Computed values

Within DFT (PBEsol), monoclinic HfSiN2O [Cm, No. 8] (remark: doubtful) is found to have a hole conductivity effective mass (directional harmonic mean) of 1.440 m_e. A sheet of BiSbTe3 [R3m] (2 layers) was studied in PBE+D3(BJ), where its hole conductivity effective mass (directional harmonic mean) equals 0.245 m_e.